First-principles data

gaseous Hf(NMe2)2(OEt), name: bis(dimethylamido)(ethoxo)hafnium by binary-encounter-Bethe (BEB) theory on G0W0 levels//ωB97X-D3(BJ) (remark: not checked against measurements) → total cross section for ionization by electron impact at 50 eV 29.7 Å², total cross section for ionization by electron impact at 70 eV 31.1 Å², total cross section for ionization by electron impact at 100 eV 30.1 Å², total cross section for ionization by electron impact at 200 eV 23.8 Å², total cross section for ionization by electron impact at 500 eV 13.9 Å², total cross section for ionization by electron impact at 1000 eV 8.41 Å²
gas-phase protolysis Cu(P(CH3)3)Cp + CH3OH → Cu(P(CH3)3)(CH3O) + CpH by r²SCAN-D4//ωB97X-D3(BJ) (remark: the same calculation in ωB97M-V missed its lab check on transition metals' reaction enthalpies) → enthalpy of reaction at 298 K 79.3 kJ mol⁻¹
Pca21 ZrO₂ with S replacing 3.12% of the anions, homogeneous switching, Pca2_1 → Pbcm → Pca2_1 with O crossing the cation planes, stress-free Zr₃₂O₆₂S₂ cell by r2SCAN (remark: the same calculation in r2SCAN+rVV10 missed its lab check; real films switch at far lower fields) → intrinsic coercive field from max. dE/dP along the path, forward switching 11.2 MV/cm, homogeneous-switching coercive field from the path's steepest slope, backward 11.2 MV/cm
a free-standing (-111) film of 6 cation layers cut from monoclinic (P21/c) ZrO2, bare, doped with 2 Sc for Zr and 1 O vacancy per 44 Å² cell, dopants in the middle layers by one-shot HSE06 on r²SCAN+rVV10 orbitals and geometries (remark: not checked against measurements) → Sc incorporation energy from bixbyite Sc₂O₃ with monoclinic ZrO₂ formed 0.723 eV per Sc
bare Ru(0001), C atom (bonded to 3 H and C; one of 2 alike) of intact adsorbed HNEt2, coverage 0.99 per nm² by r²SCAN ΔSCF on r²SCAN+rVV10 geometries (remark: its lab check passed, but had no case like this) → C 1s core-level binding energy (CLBE, Fermi-level reference, aligned to one measured peak) 284.72 eV
α-quartz SiO₂, pair made of the H interstitial and Al substituting for Si (Hᵢ–Al_Si), total magnetization (μB): 1 for q = +1, 0 for q = 0 by HSE06 (remark: from an extrapolated curve; such barriers missed their lab check, and real ones can be far lower) → classical barrier for hole capture at charge state 0 (configuration-coordinate diagram) 0.15 eV, Marcus hole-capture barrier, q = 0 0.18 eV
Al (Fm3̄m, no. 225), interstitial O paired with Ru substituting for Al, separated by 3.37 Å, 2 host atoms adjacent to both, 4 Al around O, 108-site supercell by PBEsol on rescaled r²SCAN geometries (remark: not checked against measurements; may not be converged with the k-mesh) → E_b (positive if bound) 0.043 eV
amorphous Ga-Zn-O with Ga:Zn = 1:5, O atom (bonded to 4 Zn; 3.47 Å from the defect) at interstitial H (charge -1; as H on metal; nearest metals Zn at 1.7 Å, Zn at 1.7 Å, Ga at 2.9 Å, Zn at 3.2 Å and Zn at 3.2 Å) by HSE06 on r²SCAN geometries (remark: such values missed their lab check; a learned potential made the glass; usually not the lowest form at this charge) → NQCC C_Q for ¹⁷O -1.83 MHz
clean β-Si₃N₄(101̄0) slab, Hf atom (bonded to 4 Cl, and to 2 N of the surface) of intact adsorbed HfCl4, areal coverage of 0.76 per square nanometer by HSE06 ΔSCF on r²SCAN+rVV10 geometries (remark: its lab check passed, but had no case like this; partly dissociated, with a bond stretched by over 18%; its calibration, in a metal, may not carry over; at best metastable, as a reacted form is lower; less sure, as electrons probably drifted into a level that the hole pulls down; less sure for a transition metal in a compound) → BE(Hf 4f7/2) relative to E_vac of the surface prior to adsorption (single-line experimental calibration) 24.17 eV
IrSi (Pnma), F trapped at a vacancy of Ir, F next to 1 Si and 1 Ir, including the vacancy's formation, F taken from HF with release of H2, removed Ir referred to the pure element by r²SCAN+rVV10 on rescaled r²SCAN geometries (remark: not checked against measurements) → energy of solution ΔE_sol (ZPE not included) 2.75 eV, ZPE-corrected solution energy (ZPE from r2SCAN) 2.70 eV
amorphous multicomponent oxide with In, Ga and Zn cations in a mole ratio of 3:1:1, In atom (with a share of the trapped electrons; neighbours O at 2.12, 2.16, 2.18 and 2.44 Å; nearest metal Ga at 2.70 Å; 1.44 Å from the defect) at an O vacancy with one H 2.9 Å away (charge -1; as H on metal; the missing O was bonded to 2 In, 1 Ga and 1 Zn; the metals nearest to the vacant site are In at 1.4 Å, Ga at 1.7 Å, In at 2.5 Å, Zn at 2.5 Å and In at 3.6 Å) by LAK ΔSCF on r²SCAN geometries (remark: not checked against measurements; a learned potential made the glass; metals trap two of the electrons, and in HSE06 such forms are almost never as stable as charge +1; without the cell's charged background, about 0.2 eV higher per unit of positive charge) → ΔBE(In 3d) relative to the In mean in the defect-free film -0.23 eV
the gas-phase ligand exchange Ni(acac)2 + Al(CH3)2Cl → Ni(acac)Cl + Al(acac)(CH3)2, acac: acetylacetonate by PW6B95-D3(BJ)//ωB97X-D3(BJ) (remark: not checked against measurements; a ground state's spin is unsure) → relative enthalpy of the triplet transition state for step 2 of 2 at 298 K (separated reactants = 0) -93.1 kJ mol⁻¹
AlN, Ti substituting for Al (Ti_Al), charge 0, spin 1/2, about Cs symmetry, nucleus: Al with 4 N at 1.86 to 1.90 Å, 3.17 Å from the atom with the most spin, mean of 2 alike by r²SCAN on HSE06 geometries (remark: the isotropic part lacks core polarization) → a_iso(²⁷Al) 15.5 MHz, axial part b of the aluminum-27 hyperfine interaction (A∥ = A_iso + 2b) 1.10 MHz
P-4m2 phase of InAlP₂ with beryllium substituted for 3.12% of its aluminum atoms (3.4×10²⁰ dopants per cm³), ordered alloy supercell, periodic charge-neutral doping, pristine r2SCAN lattice constants, SOC not included by LAK on r²SCAN geometries (remark: not checked against measurements) → number of mobile holes per impurity atom 1
Co(CO)₄* → Co(CO)₃* + CO* step on a mixed Co/Si-terminated CoSi(100) slab carrying 12.8 co-adsorbed H per nm², 1.17 nm² of surface per periodic cell by harmonic transition-state theory on r²SCAN+rVV10//rev-vdW-DF2 (remark: the same calculation in rev-vdW-DF2 missed its lab check on clean surfaces' barriers; the slab's lower magnetic state isn't used; may be too fast, as any rise to the separated fragments isn't counted; further bonds break past the saddle) → log₁₀ of the reaction probability per gas-surface collision at 300 °C, without blocking by the layer 0.0
Ge-terminated Si(001)-(2×1), clean apart from the reaction site, with Ge as the top atomic layer, reaction SiHCl* → SiH* + Cl* (decomposition of an adsorbed fragment; the group's Cl moves to a surface Ge atom that is three or more bonds from its site) bridging neighbouring atoms of two dimers in one row (Ge and Ge), cell cross-section 2.36 nm² parallel to the surface by RPBE//r²SCAN+rVV10 (remark: r2SCAN+rVV10 missed its lab check on barriers; the reference surface relaxed to a lower form) → E_a 1.00 eV
the aqueous oxidation of the Si-C bond of Si(OSiH3)2(OH)-CH3 (a cluster model of a low-k organosilicate) by H2SO5, 3 further explicit waters, etchant at 1 mol/L, its parts already together, multistep oxidation by ωB97M-V/SMD//B3LYP-D4 (remark: this method missed its lab check) → ΔG of the reactant complex vs. separated reactants (25 °C) 20.4 kJ mol⁻¹, ΔG_TS1 referenced to the separate reactants (Si–O bond making and H transfer, T = 25 °C) 81.7 kJ mol⁻¹, free energy ΔG of the reaction intermediate referenced to infinitely separated reactants (adduct, 25 °C) 74.3 kJ mol⁻¹, Gibbs energy ΔG of the post-reactive complex relative to the reactants at infinite separation (25 °C) -316.9 kJ mol⁻¹
amorphous Ga-Zn-O with Ga:Zn = 2:1, Ga atom (neighbours O at 1.85, 1.86, 1.90 and 1.92 Å; nearest metal Ga at 2.87 Å; 1.82 Å from the defect) at an O vacancy (charge +2; the missing O was bonded to 2 Ga and 1 Zn; nearest metals Ga at 1.8 Å, Zn at 2.3 Å, Ga at 2.4 Å, Ga at 3.1 Å and Ga at 3.1 Å) by LAK ΔSCF on r²SCAN geometries (remark: not checked against measurements; a learned potential made the glass; without the cell's charged background, about 0.2 eV higher per unit of positive charge) → ΔBE(Ga 2p) relative to the Ga mean in the defect-free film 0.92 eV
InGaZnO4 (R3m) with B on 11.1% of the Zn sites (1.4×10²¹ cm⁻³), crystal with Ga and Zn in separate layers, periodic array of neutral dopants, at the undoped r2SCAN lattice, site symmetry m by r2SCAN (remark: not checked against measurements; another form is close in energy, and other methods may prefer it) → direction-averaged linear strain of the lattice at zero stress -0.420 %, stress-free strain along c -0.931 %, relative change in lattice parameter perpendicular to c at zero stress -0.164 %, Δa/a per unit doping concentration -3.08 Å3, computed lattice-strain contribution to the doping-induced band gap change 0.062 eV
a shorted capacitor of wurtzite Ga0.67Sc0.33N (0001) between B-ended ZrB2(0001) electrodes, 8 cation planes thick, ordered alloy with zigzag chains of the rarer cation, AlB2-type ZrB2 strained to fit the film, abrupt single-domain model by r²SCAN+rVV10 (remark: not checked against measurements) → normal component of the electric field within the film (negative if directed against the polarisation) 5.4 MV/cm
WOCl₄ + Ga(CH₃)₃ → WO(CH₃)Cl₃ + Ga(CH₃)₂Cl (gas-phase ligand exchange) by PW6B95-D3(BJ)//ωB97X-D3(BJ) (remark: not checked against measurements; one step's saddle wasn't found in DFT) → ΔH_TS (298 K, singlet, step 2 of 2, vs. separated reactants) -5.0 kJ mol⁻¹
MoSi2 (I4/mmm), Rh migration by the interstitial mechanism by r2SCAN → μ(Rh) at the transition state 0 μ_B, saddle-point relaxation volume 26.5 Å3, shortest Rh–Si separation in the transition-state geometry 2.13 Å, shortest Rh–Mo separation in the transition-state geometry 2.44 Å
aminated monoclinic HfO₂(001) with 3.8 bridging NH₂ and 3.8 bridging OH per nm², band of the N-H stretch of weakly hydrogen-bonded NH bonded to two Hf and Si (one mode per cell) at the reacting site after the step N-H* + SiMe3(NMe2) → N-SiMe3* + HNMe2, cell covering 1.1 square nanometres by r²SCAN+rVV10 (remark: the product may have lower forms) → mean bond length ⟨r⟩ of the stretching bonds 1.023 Å, longitudinal interatomic force constant (Cartesian IFC) of the bond 37.8 eV/Å², H···O hydrogen bond distance 2.33 Å
MgZn₃Se₄ (P4̄3m, no. 215), B interstitial (Bᵢ), atomically ordered alloy by r²SCAN with HSE06 band edges (remark: a lower state may be missing; an unsure finite-size correction; such peaks were too low in GaN) → emission maximum assuming radiative electron capture by a center of charge +3 0.95 eV